Task: estimate the r2SCAN result for CuTaVS4 in Imma.
Answer: bandgap calculated with spin–orbit coupling (SOC) 0.00 eV

Q: What does r2SCAN give for Hf3Ru2Ir intermetallic in P4/mmm?
A: The G-modulus is 85.9 GPa, the modulus of elasticity in tension is 227 GPa, the Poisson ratio (ν) is 0.32, the volumetric mass density is 15.1 g/cm3, the bulk modulus B is 212 GPa and the universal anisotropy index A^U is 0.12.

Q: What does r2SCAN give for NaIn2F7 (sodium indium fluoride) in Cmmm?
A: The shortest In–F bond length is 2.07 Å and the shortest Na–F bond length is 2.83 Å.

Q: What does HSE06 give for Ba3CaTi2O8 in P-3m1?
A: The calculated energy band gap is 5.93 eV.

Q: What does r2SCAN give for Ca2LaPt9 intermetallic in R-3m?
A: The mean ε2 over 800–2500 nm (interband only, no Drude term) is 45.

Task: estimate the HSE06 result for Ra2La2Cu2Ti2O11 in P4/mmm.
Answer: calculated direct band gap 3.04 eV and bandgap calculated with spin–orbit coupling (SOC) 2.54 eV

Q: What does r2SCAN give for Ag3NSeO3 in R3c?
A: The hole effective mass in the ab plane is 2.8 mₑ and the c-axis hole effective mass is 1.6 mₑ.

Q: What does r²SCAN+U give for Tl2FeHfO6 (thallium iron hafnium oxide) in R3?
A: The formation energy is -1.84 eV atom⁻¹.

Q: What does r2SCAN give for WPtAu intermetallic in P4/nmm?
A: The calculated energy band gap is 0.00 eV.

Task: estimate the r²SCAN+rVV10 result for K3PaSe4 in Cmmm.
Answer: n(K 3p) per atom summed over filled states 6.0, DOS-weighted average of E − E_VBM over occupied K 3p states -13.10 eV, n(Pa 6d) per atom summed over filled states 2.7, n(Pa 5f) per atom summed over filled states 1.7, DOS-weighted average of E − E_VBM over occupied Pa 5f states -0.99 eV and n(Se 4p) per atom summed over filled states 4.7

Task: estimate the r2SCAN result for Nb2MnFe5B2 (niobium manganese iron boride) in P4/mbm.
Answer: shortest Fe–B bond length 2.10 Å, shortest Nb–B bond length 2.45 Å and shortest Mn–Fe bond length 2.47 Å

Q: What does r²SCAN+rVV10 give for Cs2SrPbCl6 in Fm-3m?
A: The DOS-weighted average of E − E_VBM over occupied Cl 3p states is -1.71 eV.

Task: estimate the r2SCAN result for Sr2Ni4ZnGe3 (strontium nickel zinc germanide) in P-4m2.
Answer: Drude plasma energy ħΩ_p 4.23 eV, RMS Fermi velocity 4.33 ×10⁵ m/s, ρλ 12.8 ×10⁻¹⁶ Ω m², minimum plasma frequency 3.32 eV, maximum plasma frequency 4.62 eV and product of resistivity and electron mean free path along the most favourable axis 10.4 ×10⁻¹⁶ Ω m²

Task: estimate the r²SCAN+rVV10 result for GeSbP in Pm.
Answer: average Bader charge of Ge 0.49 e, average Bader charge of Sb 0.10 e and average Bader charge of P -0.59 e

Task: estimate the r2SCAN result for Th2PtP2 (thorium platinum phosphide) in P6_3/mmc.
Answer: mean atoms-in-molecules (AIM) basin volume for Th 22.1 Å^3, mean atoms-in-molecules (AIM) basin volume for Pt 21.4 Å^3 and mean atoms-in-molecules (AIM) basin volume for P 22.7 Å^3

Q: What does r2SCAN give for LaMn8P5 in Pmmn?
A: The shortest Mn–P bond length is 2.26 Å and the shortest La–P bond length is 3.14 Å.